Computed values

## InTaF6 in R-3
DFT (PBEsol) results
static dielectric constant: 9

## trigonal Mo₂S₂SeTe in P3m1, trigonal, ε_biax = -1% in the (0001) plane
rev-vdW-DF2 results
hole mass (harmonic mean over directions): 1.206 m_e
energy relative to the unstrained cell: 3.052 meV/atom
mean in-plane stress, positive in tension: -2.322 GPa

## Rh2ZnAuBi8 in I4/mmm
HSE06 hybrid DFT results
calculated band gap: 0.0 eV

## CeNi2In in Fm-3m
DFT (PBEsol) results
lowest optical phonon at the zone centre (negative if imaginary): -61.02 cm⁻¹

## orthorhombic tin dioxide (SnO₂) in Ama2, orthorhombic
PBEsol+D3(BJ) results
hole mass (harmonic mean over directions): 1.630 m_e

## trigonal W₂V₂Se₃Te₅ in P3m1, trigonal
optB88-vdW results
remark: doubtful: it includes the strain energy of another functional's geometry
formation energy: -0.3 eV/atom

## tetragonal Sr₂Ni₃ZnGa₄ in P4̄m2, tetragonal
PET-OMat-S (machine-learned potential) results
bulk modulus: 70 GPa

## Sr2GaSiAs in P21/m
HSEsol results
calculated smallest direct gap: 0.862 eV

## In2PAs in P-6m2
HSE06 hybrid DFT results
density of states within about 0.4 eV of the Fermi level: 0.269 states/eV per atom

## tetragonal CsMnOSe in P4/nmm, tetragonal, with the lattice vectors of TlMnOSe
HSE06 hybrid DFT results
calculated band gap: 0.0 eV

## arsenopyrite-type rhodium diantimonide, uniaxially strained by +2.4% along [100], zero transverse strain
N12 results
energy relative to the unstrained cell: 7.011 meV/atom
uniaxial stress, positive in tension: 4.506 GPa

## hexagonal Ti₂Se₃Te in P6̄m2, hexagonal
r²SCAN+D3(BJ) results
volume: 23 Å³/atom

## orthorhombic Cr₃Rh₁₃ in Amm2, orthorhombic, at 4 GPa
mBEEF results
net magnetic moment: 0.3 μB/atom

## cubic NaBaTiBiO₆ in F4̄3m, cubic, ε_biax = -0.5% in the (001) plane
SCAN+rVV10 results
volume: 13 Å³/atom

## tetragonal Fe₅Si₇ in I4mm, tetragonal
MACE-MPA-0 (machine-learned potential) results
remark: without LO-TO splitting
highest zone-center phonon frequency: 354 cm-1

## trigonal TaMoSi₂C₄ in P3m1, trigonal, P3m1 ordered phase, 30% dissimilar pairs
PET-MAD-S 1.6 (machine-learned potential) results
volume: 12 Å³/atom